Simulation summary

## reaction ScCp2Cl* → ScCpCl* + (Cp)* on Al/Sc-terminated Al3Sc(111) precovered with 6.9 CH3 per nm², 2.03 nm² cell
rev-vdW-DF2 results
remark: this method missed its lab check on clean surfaces' barriers; the barrier may be far too high, as the path may not begin at the reactant's lowest pose; DFT didn't follow the whole path; it binds differently on the clean surface; the clean surface's value is doubtful
energy of the transition state less that on the clean surface, both relative to the gas: 2.18 eV